| Crystal | Case | Functional | Remark | Initial-state chemical shift of the yttrium 3d binding energy for one atom 4.0 Å from the centre of the defect, referenced to the perfect lattice [eV] | Initial-state chemical shift of the yttrium 3d binding energy for one atom 4.7 Å from the centre of the defect, referenced to the perfect lattice [eV] | Initial-state chemical shift of the yttrium 3d binding energy for one atom 4.9 Å from the centre of the defect, referenced to the perfect lattice [eV] | Initial-state chemical shift of the yttrium 3d binding energy for one atom 6.0 Å from the centre of the defect, referenced to the perfect lattice [eV] |
|---|---|---|---|---|---|---|---|
| C-type yttrium(III) oxide | nearest-neighbor Ge_{Y}–Ca_{Y} pair, charge state 0, at the Y site coordinated by 6 O at 2.25–2.33 Å | r2SCAN | such values missed their lab check, which had only other elements | -0.06 | -0.09 | -0.19 | 0.35 |